Computed values

Ba<sub>2</sub>Cd<sub>2</sub>O<sub>2</sub>TeSe (P3m1) / r2SCAN+rVV10 shifted to the HSE06 gap / index of refraction at 589 nm for light polarized perpendicular to the c-axis: 2.50 / c-axis refractive index at 589 nm: 2.30